Computed values

HSE06 ΔSCF on r2SCAN geometries predicts that the nearest metal to an H on metal at an O vacancy holding one H (charge -1; with two electrons trapped on metals) in amorphous In-Ga-Zn oxide (In:Ga:Zn = 3:1:1) (remark: not checked against measurements; a learned potential made the glass; without the cell's charged background, about 0.2 eV higher per unit of positive charge; most sites may ionize in a larger cell; some sites include a lasting rearrangement of the glass; most sites are probably less stable than at charge +1) has an In 3d core-level binding energy shift relative to the In average in the defect-free film, averaged over the 4 sites bonded to 4 O and 1 H of -0.06 eV and an In 3d core-level binding energy shift relative to the In average in the defect-free film, averaged over the 6 sites bonded to 5 O and 1 H of -0.03 eV.